Calculated properties

Within MACE-MPA-0 (machine-learned potential), Zn3Si2GeP6 in #5 is found to have a ΔE_f of -0.27 eV per atom.
Within r2SCAN, Fe15GaGe4 in #123 is found to have a ΔE_f of -0.09 eV per atom.
Pt8CuAg3Ga4 in #71 was studied in PET-OMAD-S (machine-learned potential), where its ΔE_f equals -0.38 eV per atom.
Within PET-OMat-S+D3(BJ) (machine-learned potential), Rb5CuBiSb in R3m is found to have a ΔE_f of -0.28 eV per atom.
Within PBEsol, Pd6InSb in #139 is found to have a ΔE_f of -0.31 eV per atom.
Within HSE06+D3(BJ), TiTe (titanium(II) telluride) in #129 (remark: doubtful: it includes the strain energy of another functional's geometry) is found to have a ΔE_f of -0.81 eV per atom.
Ti2RuNiBi2 in #122 was studied in revTPSS (remark: doubtful: it includes the strain energy of another functional's geometry), where its ΔE_f equals -0.26 eV per atom.
Within PET-OMat-S (machine-learned potential), Ca4Pt3 in #166 is found to have a ΔE_f of -0.83 eV per atom.
Within SevenNet-0 (machine-learned potential), a 2D slab of LiSO3F (lithium fluorosulfate) in #12 (1 layer) (remark: doubtful: it includes the strain energy of another functional's geometry) is found to have a ΔE_f of -1.81 eV per atom.
Within r2SCAN+D3(BJ)-ATM, Si4C in #141 is found to have a ΔE_f of 0.23 eV per atom.
Within optB86b-vdW, Mg2Pt6B in #225 (remark: doubtful: it includes the strain energy of another functional's geometry) is found to have a ΔE_f of -0.65 eV per atom.
Within TM, ordered Ru3Al2Si0.5Ge0.5 in #12 (remark: doubtful: it includes the strain energy of another functional's geometry) is found to have a ΔE_f of -0.68 eV per atom.
A 2D slab of ordered In0.25Ga0.75Te0.5Se0.5 in #8 (1 layer) was studied in rev-vdW-DF2, where its ΔE_f equals -0.32 eV per atom.
Within PET-MAD-S 1.6 (machine-learned potential), Au2Ag3In2 in #12 is found to have a ΔE_f of -0.08 eV per atom.
MgSc7Rh2Ag6 in #107 was studied in PET-MAD-S 1.6 (machine-learned potential), where its ΔE_f equals -0.45 eV per atom.
LuCu2O4 in #88 was studied in r2SCAN, where its ΔE_f equals -1.91 eV per atom.
La3Mn2Sb3O14 in R-3m was studied in BEEF-vdW (remark: doubtful: it includes the strain energy of another functional's geometry), where its ΔE_f equals -2.29 eV per atom.
Fe2Pd2NiPt5 in #1 was studied in r2SCAN, where its ΔE_f equals -0.21 eV per atom.
Within r2SCAN, Nb4AlC2As in #187 is found to have a ΔE_f of -0.68 eV per atom.
Ta2Ni3Rh in Amm2 was studied in r2SCAN, where its ΔE_f equals -0.36 eV per atom.
In8N4P2SbAs in #8 was studied in SOGGA11 (remark: doubtful: it includes the strain energy of another functional's geometry), where its ΔE_f equals 0.29 eV per atom.
Fe5Al3 in #65 was studied in r2SCAN (remark: doubtful: it relaxed to a cell whose proportions differ from the given one's by over 8%), where its ΔE_f equals -0.15 eV per atom.
Within vdW-DF2, Mn2CoAl in F-43m is found to have a ΔE_f of -0.18 eV per atom.
CuMoO4 in C2/c was studied in MS0 (remark: doubtful: it includes the strain energy of another functional's geometry), where its ΔE_f equals -1.62 eV per atom. As measured, CuMoO4 (P-1) has a formation enthalpy of -225 kcal/mol, or -1.63 eV/atom (298 K).